Ca5B3O9F [Cm] (+0.75% uniaxial strain along [010]) was studied in r2SCAN (remark: without LO-TO splitting), where its highest zone-center phonon equals 1339 cm⁻¹.

Within PBEsol, ZrNbMoN3 [P-3m1, trigonal] is found to have a phonon-limited resistivity at 300 K of 57 μΩ cm.

B20 RhGe [P213] was studied in PBEsol (remark: doubtful: the average over energy may be far from the value at the Fermi level itself, and can even change the other way), where its density of states within about 0.2 eV of the Fermi level equals 0.259 states/eV per atom.

Ba2STe [P4/mmm] was studied in PBEsol, where its volume equals 37 Å³ per atom.

Within PBEsol, YRu2Sb2 [I4/mmm, tetragonal] is found to have a volume of 21 Å³ per atom.

Within DD-r²SCANH, GaAl2P2Sb [I-4m2, tetragonal] is found to have a computed smallest direct gap of 1.856 eV.

Ni2Ga2Ge [C2/m, monoclinic] was studied in r2SCAN, where its lattice constant a equals 6.955 Å, its lattice constant b equals 4.010 Å, its lattice constant c equals 4.906 Å, its density equals 7.997 g/cm³, its mean distance to the nearest neighbour equals 2.416 Å and its mean distance from Ge to its 6 nearest neighbours equals 2.421 Å.

Within PET-OMat-S (machine-learned potential), Cd2Pb2AsP2Sb [C2, monoclinic] is found to have a shear modulus (Hill average) of 16.49 GPa, a Young's modulus (Hill average) of 43.63 GPa, a Poisson's ratio (Hill average) of 0.323, a longitudinal speed of sound in a polycrystal of 3.237 km/s, a transverse speed of sound in a polycrystal of 1.656 km/s and an elastic Debye temperature of 175.8 K.

CaLaCu2As2 [P-3m1, trigonal] (on the lattice of CaLaPd2As2) was studied in HSE06 (remark: without LO-TO splitting), where its highest zone-center phonon equals 197 cm⁻¹.

Within MEAM (force field), MnNi7 [Fm-3m, cubic] (-2.25% biaxial strain in the (001) plane) is found to have a volume of 11 Å³ per atom.

Sc3InN4 [Pm-3m, cubic] was studied in MACE-MPA-0+D3(BJ) (machine-learned potential), where its volume equals 12 Å³ per atom.

Within HSE03, V6Mo3Ti2Cr [Immm, orthorhombic] is found to have a density of states within about 0.4 eV of the Fermi level of 1.060 states/eV per atom and an energy of mixing from V2MoCr and V2MoTi in the Fm-3m structure of -16.86 meV/atom.